Computed values

the third intermediate in the aqueous cleavage of the Si-O bond of Si(OSiH3)2(OH)-OH (a cluster model of SiO2) by HF with H3O⁺, 3 further explicit waters, etchant at 1 mol/L, its parts already together, associative path; at this point: adduct by B3LYP-D4/C-PCM → Si-O distance (bond to the leaving group) 1.713 Å, Si-F distance (new bond) 1.684 Å, angle between the new bond and the bond to the leaving group 90 degrees
amorphous In-Ga-Zn-O (In:Ga:Zn = 1:2:1), O atom (neighbours Ga at 1.89 Å (which has 4 O), Ga at 1.89 Å (4 O), Ga at 1.98 Å (5 O)), defect-free, quenched sample 3, 1 eV broadening, energy scale calibrated to ZnO's measured peak by r2SCAN with a full core hole (remark: not checked against measurements; a learned potential made the glass) → peak cross-section of the O K-edge absorption (1st of 3 peaks) 1.24 Mb, peak cross-section of the O K-edge absorption (2nd of 3 peaks) 1.03 Mb, peak cross-section of the O K-edge absorption (3rd of 3 peaks) 0.48 Mb